First-principles data

Calculations on wurtzite-type AlN with zinc substituted on 8.33% and zirconium on 8.33% of the cation sites ((0001) layer biaxially strained by -3%, one Al₄₀Zn₄Zr₄N₄₈ quasirandom cell, no configurational averaging) with r2SCAN+rVV10 (remark: this method missed its lab check) yield an ε∞ perpendicular to c of 4.67 and an electronic dielectric constant along [0001] of 5.01.

With DFT-HSE06, we obtain for wurtzite Al₀.₆₇Sc₀.₃₃N alloyed with Si at 8.33% of the metal sites and C at 8.33% of the non-metal sites (zero external stress, random alloy modelled by one Al₂₈Sc₁₆Si₄C₄N₄₄ SQS) (remark: the same calculation in r2SCAN+rVV10 missed its lab check) an ε∞ perpendicular to c of 4.97 and an electronic dielectric constant along [0001] of 5.25.

With DFT-HSE06, we obtain for wurtzite Al₀.₆₇Sc₀.₃₃N alloyed with Ca at 4.17% of the metal sites and O at 4.17% of the non-metal sites (zero external stress, random alloy modelled by one Al₃₀Sc₁₆Ca₂N₄₆O₂ SQS) (remark: the same calculation in r2SCAN+rVV10 missed its lab check) an ε∞ perpendicular to c of 4.72 and an electronic dielectric constant along [0001] of 4.92.

Calculations on wurtzite Al₀.₆₇Sc₀.₃₃N doped with 8.33% Y on the cation sites (zero external stress, random alloy modelled by one Al₂₈Sc₁₆Y₄N₄₈ SQS) with DFT-HSE06 (remark: the same calculation in r2SCAN+rVV10 missed its lab check) yield an ε∞ perpendicular to c of 4.93 and an electronic dielectric constant along [0001] of 5.11.

With DFT-r2SCAN, we obtain for wurtzite-type GaN with calcium substituted on 16.7% and silicon on 16.7% of the cation sites ((0001) layer biaxially strained by -2%, one Ga₃₂Ca₈Si₈N₄₈ quasirandom cell, no configurational averaging) (remark: the same calculation in r2SCAN+rVV10 missed its lab check) an ε∞ perpendicular to c of 5.22 and an electronic dielectric constant along [0001] of 5.45.

Calculations on wurtzite-type GaN with lithium substituted on 12.5% and hafnium on 25% of the cation sites (zero external stress, random alloy modelled by one Ga₃₀Hf₁₂Li₆N₄₈ SQS) with DFT-HSE06 (remark: the same calculation in r2SCAN+rVV10 missed its lab check) yield an ε∞ perpendicular to c of 5.37 and an electronic dielectric constant along [0001] of 5.64.

Calculations on wurtzite-type AlN with strontium substituted on 12.5% and germanium on 12.5% of the cation sites (zero external stress, random alloy modelled by one Al₃₆Sr₆Ge₆N₄₈ SQS) with DFT-r2SCAN (remark: the same calculation in r2SCAN+rVV10 missed its lab check) yield an ε∞ perpendicular to c of 4.73 and an electronic dielectric constant along [0001] of 4.81.

With r2SCAN+rVV10, we obtain for wurtzite-type GaN with magnesium substituted on 12.5% and silicon on 12.5% of the cation sites (zero external stress, random alloy modelled by one Ga₃₆Mg₆Si₆N₄₈ SQS) (remark: this method missed its lab check) an ε∞ perpendicular to c of 5.12 and an electronic dielectric constant along [0001] of 5.30.

With DFT-PBEsol, we obtain for wurtzite AlN with La on 33.3% of the cation sites ((0001) film at 0% biaxial strain, one quasi-random Al32La16N48 cell) (remark: the same calculation in r2SCAN+rVV10 missed its lab check) an ε∞ perpendicular to c of 6.69 and an electronic dielectric constant along [0001] of 6.64.

Calculations on wurtzite Al₀.₆₇Sc₀.₃₃N alloyed with Zn at 4.17% of the metal sites and O at 4.17% of the non-metal sites (zero external stress, random alloy modelled by one Al₃₀Sc₁₆Zn₂N₄₆O₂ SQS) with DFT-HSE06 (remark: the same calculation in r2SCAN+rVV10 missed its lab check) yield an ε∞ perpendicular to c of 4.72 and an electronic dielectric constant along [0001] of 4.98.

With DFT-PBEsol, we obtain for wurtzite ZnO doped with 8.33% Be on the cation sites ((0001) layer biaxially strained by +1%, one Zn₄₄Be₄O₄₈ quasirandom cell, no configurational averaging) (remark: the same calculation in r2SCAN+rVV10 missed its lab check) an ε∞ perpendicular to c of 4.86 and an electronic dielectric constant along [0001] of 4.90.

With DFT-PBEsol, we obtain for wurtzite-type AlN with calcium substituted on 16.7% and hafnium on 16.7% of the cation sites ((0001) layer biaxially strained by +2%, one Al₃₂Ca₈Hf₈N₄₈ quasirandom cell, no configurational averaging) (remark: the same calculation in r2SCAN+rVV10 missed its lab check) an ε∞ perpendicular to c of 5.45 and an electronic dielectric constant along [0001] of 5.71.

With r2SCAN+rVV10, we obtain for wurtzite Al0.67Sc0.33N with Lu on 16.7% of the cation sites (stress-free, one quasi-random Al24Sc16Lu8N48 cell) (remark: this method missed its lab check) an ε∞ perpendicular to c of 5.35 and an electronic dielectric constant along [0001] of 5.61.

Calculations on wurtzite Al₀.₇₅Sc₀.₂₅N alloyed with Hf at 4.17% of the metal sites and C at 4.17% of the non-metal sites (zero external stress, random alloy modelled by one Al₃₄Sc₁₂Hf₂C₂N₄₆ SQS) with r2SCAN+rVV10 (remark: this method missed its lab check) yield an ε∞ perpendicular to c of 5.00 and an electronic dielectric constant along [0001] of 5.35.

Calculations on wurtzite AlN with 8.33% Y on the cation sublattice, the Y atoms occupying only every other basal plane (relaxed lattice, Al₄₄Y₄N₄₈ simulation cell) with DFT-PBEsol (remark: the same calculation in r2SCAN+rVV10 missed its lab check) yield an ε∞ perpendicular to c of 4.87 and an electronic dielectric constant along [0001] of 5.01.

Calculations on wurtzite-type AlN with magnesium substituted on 4.17% and hafnium on 4.17% of the cation sites (zero external stress, random alloy modelled by one Al₄₄Mg₂Hf₂N₄₈ SQS) with DFT-r2SCAN (remark: the same calculation in r2SCAN+rVV10 missed its lab check) yield an ε∞ perpendicular to c of 4.31 and an electronic dielectric constant along [0001] of 4.53.